compound & space group & system & theory & remark & result & experiment \\
\hline
Cd3SeSn2Te4 & R-3m & - & rVV10 & doubtful & near-Fermi-level density of states (DOS, window half-width ≈ 0.2 eV) 0.255 states/eV per atom & - \\
Ba4Hg & I4/m & - & GGA-PBEsol & - & near-Fermi-level density of states (DOS, window half-width ≈ 0.2 eV) 1.212 states/eV per atom & - \\
S5SbScSn2 & R3m & - & SOGGA & - & near-Fermi-level density of states (DOS, window half-width ≈ 0.2 eV) 0.104 states/eV per atom & - \\
Cu3Mo & P63/mmc & using the MoIr3 cell parameters & r²SCAN & doubtful: the average over energy may be far from the value at the Fermi level itself, and can even change the other way & near-Fermi-level density of states (DOS, window half-width ≈ 0.2 eV) 0.913 states/eV per atom & - \\
WAu4 & R-3m & - & AM05 & - & near-Fermi-level density of states (DOS, window half-width ≈ 0.2 eV) 0.507 states/eV per atom & - \\
CSi4Sn & Imm2 & - & vdW-DF3-opt1 & - & near-Fermi-level density of states (DOS, window half-width ≈ 0.2 eV) 0.247 states/eV per atom & - \\
Co3NiRh2Ti2 & Fmmm & - & r²SCAN+SOC & - & near-Fermi-level density of states (DOS, window half-width ≈ 0.2 eV) 0.900 states/eV per atom & - \\
NiY & Pm-3m & using the YPt cell parameters & GGA-PBEsol & - & near-Fermi-level density of states (DOS, window half-width ≈ 0.2 eV) 0.733 states/eV per atom; average Fermi velocity 5.807 10⁵ m/s; largest single-site spin moment (m_max) 0.000 μ_B; ħω_p (directional average) 5.732 eV; orientation-averaged ρλ product 8.873 10⁻¹⁶ Ω m² & - \\
As4Hf3Mg & Pm-3m & - & SCAN & - & near-Fermi-level density of states (DOS, window half-width ≈ 0.2 eV) 0.292 states/eV per atom & - \\
Al2Au2GaNiTi3 & Amm2 & using the Ti3Rh2NiGaAl2 cell parameters & r²SCAN+rVV10 & - & near-Fermi-level density of states (DOS, window half-width ≈ 0.2 eV) 0.645 states/eV per atom & - \\
Si2W2Zr & P4/mbm & - & HSE & - & near-Fermi-level density of states (DOS, window half-width ≈ 0.2 eV) 0.487 states/eV per atom & - \\
CGe7 & Cm & using the Si7C cell parameters & rVV10 & - & near-Fermi-level density of states (DOS, window half-width ≈ 0.2 eV) 0.111 states/eV per atom & - \\
CuGeP2 & I-42d & - & r²SCAN+rVV10 & - & near-Fermi-level density of states (DOS, window half-width ≈ 0.2 eV) 0.490 states/eV per atom & - \\
Al3CoPt2 & P4/mmm & +0.75% [110] uniaxial strain & r²SCAN & - & near-Fermi-level density of states (DOS, window half-width ≈ 0.2 eV) 0.519 states/eV per atom; strain energy 0.438 meV per atom; stress along the uniaxial loading direction (positive for tension) 1.257 GPa & - \\
NbPd2 & Immm & under biaxial strain of -3% in the (100) plane & optB88-vdW & - & near-Fermi-level density of states (DOS, window half-width ≈ 0.2 eV) 0.609 states/eV per atom; average Fermi velocity 4.934 10⁵ m/s & - \\
GeMgV & P4/nmm & 2 GPa & HSEsol & - & near-Fermi-level density of states (DOS, window half-width ≈ 0.2 eV) 0.421 states/eV per atom & - \\
NW & P-62m & using the TaN cell parameters & GGA-PBEsol & - & near-Fermi-level density of states (DOS, window half-width ≈ 0.2 eV) 0.943 states/eV per atom; ħω_p (directional average) 5.037 eV; in-plane Drude plasma frequency 5.148 eV; intraband plasma frequency ωp (E ∥ c) 4.808 eV; orientation-averaged ρλ product 7.713 10⁻¹⁶ Ω m²; ρλ figure of merit for basal-plane transport 8.023 10⁻¹⁶ Ω m² & - \\
Au2CuHf & P4/mmm & using the TaAu2Cu cell parameters & r²SCAN & - & near-Fermi-level density of states (DOS, window half-width ≈ 0.2 eV) 0.492 states/eV per atom & - \\
BaGeSiZn2 & Imm2 & using the BaZn2AlGe cell parameters & vdW-DF-C09 & - & near-Fermi-level density of states (DOS, window half-width ≈ 0.2 eV) 0.250 states/eV per atom & - \\
HfV2N & P4/nmm & on the lattice of HfTa2N & r²SCAN+D3(BJ) & doubtful & near-Fermi-level density of states (DOS, window half-width ≈ 0.2 eV) 0.542 states/eV per atom; degree of spin polarisation around EF -3.58 %; largest single-site spin moment (m_max) 1.865 μ_B & - \\
CZr2 & P-3m1 & - & OFR2 & - & near-Fermi-level density of states (DOS, window half-width ≈ 0.2 eV) 0.663 states/eV per atom; average Fermi velocity 3.006 10⁵ m/s & - \\
AlGeTa6 & Pm-3 & - & DFT-LDA & - & near-Fermi-level density of states (DOS, window half-width ≈ 0.2 eV) 1.296 states/eV per atom & - \\
CeCoGe3 & I4mm & - & HSE & - & near-Fermi-level density of states (DOS, window half-width ≈ 0.2 eV) 0.411 states/eV per atom & - \\
Al2Cu3Ru & Cmmm & - & GGA-PBEsol & - & near-Fermi-level density of states (DOS, window half-width ≈ 0.2 eV) 0.295 states/eV per atom; Voigt–Reuss–Hill shear modulus 72.31 GPa; aggregate Young's modulus Y (VRH) 188.9 GPa; Poisson's ratio (Voigt–Reuss–Hill average) 0.306; longitudinal wave speed cL in a polycrystal 5.856 km s⁻¹; polycrystalline transverse sound velocity 3.094 km s⁻¹ & - \\
AlPt2Ta & Pmm2 & using the MgTaPt2 cell parameters & HSE & - & near-Fermi-level density of states (DOS, window half-width ≈ 0.2 eV) 0.318 states/eV per atom; average Fermi velocity 6.273 10⁵ m/s & - \\
YAgAs & P63/mmc & - & TPSS & - & near-Fermi-level density of states (DOS, window half-width ≈ 0.2 eV) 0.544 states/eV per atom & - \\
Cu3In3NbTa & P4mm & - & GGA-PBEsol & - & near-Fermi-level density of states (DOS, window half-width ≈ 0.2 eV) 0.505 states/eV per atom; Voigt–Reuss–Hill shear modulus 49.67 GPa; aggregate Young's modulus Y (VRH) 131.6 GPa; elastic stiffness coefficient c11 191.0 GPa; elastic stiffness coefficient c12 86.89 GPa; elastic stiffness coefficient c13 99.57 GPa & - \\
MoTa2Ti & Fm-3m & - & r²SCAN & - & near-Fermi-level density of states (DOS, window half-width ≈ 0.2 eV) 1.433 states/eV per atom; average Fermi velocity 4.546 10⁵ m/s; ħω_p (directional average) 7.529 eV; orientation-averaged ρλ product 4.533 10⁻¹⁶ Ω m² & - \\
tau-MnAl & P4/mmm & -0.8% biaxial strain in the (110) plane & GGA-PBEsol & - & near-Fermi-level density of states (DOS, window half-width ≈ 0.2 eV) 0.541 states/eV per atom; average Fermi velocity 4.606 10⁵ m/s; degree of spin polarisation around EF -39.43 %; largest single-site spin moment (m_max) 2.287 μ_B; strain energy 1.231 meV per atom; average in-plane stress (tensile positive) -1.834 GPa & unstrained MnAl (τ, P4/mmm): ordered moment 1.94 μB (for Mn) \\
PdPt2Bi2 & R-3m & - & HSE & - & near-Fermi-level density of states (DOS, window half-width ≈ 0.2 eV) 0.335 states/eV per atom & - \\
As5Au3In2 & R3m & - & r²SCAN & - & near-Fermi-level density of states (DOS, window half-width ≈ 0.2 eV) 0.532 states/eV per atom & - \\
Mn2N & Pnnm & - & revTPSS & - & near-Fermi-level density of states (DOS, window half-width ≈ 0.2 eV) 0.581 states/eV per atom; degree of spin polarisation around EF -20.33 %; largest single-site spin moment (m_max) 2.270 μ_B & Mn2N (ξ-Fe2N type, Pbcn): ordered moment 1.4 μB (for Mn, 230 K, neutron diffraction) \\